DFT results

V2CoPtH (space group P4/mmm) was studied in r2SCAN, where its electric field gradient (EFG) Vzz at platinum nuclei equals -5.32 ×10²¹ V/m² and its η of the EFG at Pt equals 0.31.
Within r2SCAN, hexagonal SrIr₆SiAs₃ (space group #187) is found to have an electric field gradient (EFG) Vzz at silicon nuclei of 0.21 ×10²¹ V/m².